YZrFe<sub>4</sub> (F-43m)
functional: PBEsol
mean spin polarisation of a current that phonons alone scatter: -1 %
largest spin polarisation along any direction of a current that phonons alone scatter: 1 %
size of the mean spin polarisation of a current that phonons alone scatter: 1 %
phonon-limited resistivity at 300 K along the best direction: 20.06 μΩ cm

Fe<sub>4</sub>Ni<sub>5</sub> (I4/mmm)
functional: PBEsol
mean spin polarisation of a current that phonons alone scatter: 98 %
largest spin polarisation along any direction of a current that phonons alone scatter: 98 %
size of the mean spin polarisation of a current that phonons alone scatter: 98 %
phonon-limited resistivity at 300 K along the best direction: 2.64 μΩ cm